Compound  Symmetry  Case  Theory  Remark  Result
KPbP  P63mc  C substituting for P, 25% C  MS-PBEl  -  total magnetic moment per cell 0.978 Bohr magnetons; highest spin moment of any atom 0.350 Bohr magnetons
Hf2ZrS4Te2  C2/m  atomically thin sheet, thickness of 2 layers  HSE06+D3  -  EA 4.85 eV
Ta2Mo2C3  C2/m  (010) surface, film 6.2 angstroms in thickness  AM05  doubtful: it includes the strain energy of another functional's geometry  specific surface energy 3.67 J m⁻²
InGaAl2N4  C2/m  neutral N monovacancy (VN) (next to 3 Al, 2 Ga and 1 In), periodic cell with 32 atoms  HSE06  -  computed largest gap near E_F 2.325 eV; computed energy gap between occupied and unoccupied states 0.000 eV
BaMgO2  Pnma  -  r²SCAN  without LO-TO splitting  highest phonon wavenumber at q = 0 (without LO–TO splitting) 689 1/cm
ordered In0.5Ga0.5As  Pmc2_1  (010) surface, film 21.6 angstroms in thickness  HSE06  -  valence band maximum below the vacuum level 5.10 eV
NbMoAs4  P2/m  -  LDA  doubtful: it includes the strain energy of another functional's geometry  formation energy -0.44 eV atom⁻¹
Mn2Fe3Ni2  C2/m  (100) surface, film 4.9 angstroms in thickness  PET-OMat-S (machine-learned potential)  not the ground state  specific surface energy 2.38 J m⁻²
RuPdGeSi  Pmn2_1  -  HSE06  -  computed energy gap between occupied and unoccupied states 0.036 eV
SrCaSi  F-43m  -  PBEsol  without LO-TO splitting  highest phonon wavenumber at q = 0 (without LO–TO splitting) 200 1/cm
CuAg5Al9  C2  -  r²SCAN  -  average bond length from Ag to its 12 closest atoms 2.840 Å; average bond length from Cu to its 12 closest atoms 2.806 Å
matlockite-type CaHCl  -  O-on-Cl substitution (OCl), 1 of 16 replaced  HSE06  -  computed largest gap near E_F 2.780 eV; computed energy gap between occupied and unoccupied states 2.158 eV; total magnetic moment per cell 1 Bohr magnetons; highest spin moment of any atom 0.891 Bohr magnetons